When a Zn atom (neighbours O at 1.92, 1.96, 2.11 and 2.20 Å; nearest metal Ga at 2.78 Å; 2.53 Å from the defect) at interstitial H (charge +1; as a hydroxyl; nearest metals Zn at 2.4 Å, Zn at 2.5 Å, Zn at 2.5 Å, In at 2.7 Å and Ga at 2.9 Å) in glassy InGaZnO₄ is calculated with r2SCAN meta-GGA (remark: such values missed their lab check; a learned potential made the glass), the quadrupole coupling C_Q of ⁶⁷Zn is 29.9 MHz and the field-gradient asymmetry η is 0.77.